r2SCAN+rVV10 gives anatase TiO2 with 2 Gd for Ti and 1 O vacancy in 8 formula units (lowest arrangement found, stress-free, space group P1) (remark: not checked against measurements; the anatase cell is probably only metastable; the anatase cell is partly reconstructed) an average Ti bond length of 1.889 Å, an effective number of nearest neighbors around Ti of 4.7, an average Gd bond length of 2.356 Å and an effective number of nearest neighbors around Gd of 7.3.
r2SCAN+rVV10 predicts that rutile-structured TiO2 (P42/mnm phase, no external stress) (remark: not checked against measurements) has an average Ti bond length of 1.954 Å and an effective number of nearest neighbors around Ti of 6.
r2SCAN+rVV10 gives rutile TiO2 ((001) film clamped to the lattice of SnO2, space group I-4) (remark: not checked against measurements) an average Ti bond length of 1.950 Å, a smallest nearest-neighbor distance around Ti of 1.862 Å, an effective number of nearest neighbors around Ti of 5.4, a maximum displacement d_max of Ti from its ideal site of 0.17 Å and a maximum displacement d_max of O from its ideal site of 0.03 Å.
r2SCAN+rVV10 predicts that anatase-phase TiO2 with 1 Sc substituted for Ti and 1 H inserted interstitially in a cell of 16 formula units (lowest in energy of the configurations tested, no applied stress, space group Pm) (remark: not checked against measurements) has an average Ti bond length of 1.944 Å, a smallest nearest-neighbor distance around Ti of 1.847 Å, an effective number of nearest neighbors around Ti of 5.9, a maximum displacement d_max of Ti from its ideal site of 0.11 Å, an average Sc bond length of 2.063 Å and a smallest nearest-neighbor distance around Sc of 2.006 Å.
r2SCAN+rVV10 gives a rutile-based superlattice of TiO2 and SiO2 layered parallel to the (100) plane (2 and 1 cation planes in turn, stress-free, space group Pnnm) (remark: not checked against measurements) an average Ti bond length of 1.935 Å, a smallest nearest-neighbor distance around Ti of 1.881 Å, an effective number of nearest neighbors around Ti of 5.8, a maximum displacement d_max of Ti from its ideal site of 0.09 Å, an average Si bond length of 1.806 Å and a smallest nearest-neighbor distance around Si of 1.756 Å.
r2SCAN+rVV10 gives α-PbO2-structured TiO2 with 2 Bi replacing Ti and 1 vacant O site for every 8 formula units (most stable of the configurations tested, unstressed, P1 space group) (remark: not checked against measurements; the α-PbO2-type cell is probably only metastable; the α-PbO2-type cell is partly reconstructed; the α-PbO2-type cell's phonons weren't tested) an average Ti bond length of 1.914 Å, an effective number of nearest neighbors around Ti of 5, an average Bi bond length of 2.350 Å and an effective number of nearest neighbors around Bi of 6.3.
r2SCAN+rVV10 predicts that (Al + Ta)-doped rutile TiO2 (8-f.u. cell, Ti sites substituted with 1 Al and 1 Ta) (pseudomorphic (110) film on IrO2, lowest-energy arrangement identified, monoclinic Cm) (remark: not checked against measurements; for one orientation of the dopants) has an average Ti bond length of 1.947 Å, a smallest nearest-neighbor distance around Ti of 1.823 Å, an effective number of nearest neighbors around Ti of 5.3, a maximum displacement d_max of Ti from its ideal site of 0.26 Å, an average Al bond length of 1.936 Å and a smallest nearest-neighbor distance around Al of 1.889 Å.
r2SCAN+rVV10 predicts that anatase TiO2 with 2 La for Ti and 2 F for O in 8 formula units (lowest arrangement found, stress-free, space group P-1) (remark: not checked against measurements; the anatase cell is partly reconstructed) has an average Ti bond length of 1.906 Å, an effective number of nearest neighbors around Ti of 5.3, an average La bond length of 2.442 Å and an effective number of nearest neighbors around La of 6.8.